DFT results

Calculations on W3Ti5C2N2 in C2 with PET-OMat-S (machine-learned potential) yield a polycrystalline shear modulus in the Voigt-Reuss-Hill approximation of 73.30 GPa, a modulus of elasticity (Hill average) of 195.7 GPa, a Hill-averaged Poisson ratio of 0.335, an aggregate compressional wave velocity V_P of 5.672 km s⁻¹, a polycrystalline transverse sound velocity of 2.826 km s⁻¹ and an elastic-constant Debye temperature T_D of 404.6 K.